Calculations on CaLi2 (I4/mmm, #139) with AM05 yield a density of states within about 0.2 eV of the Fermi energy of 0.772 states/eV per atom.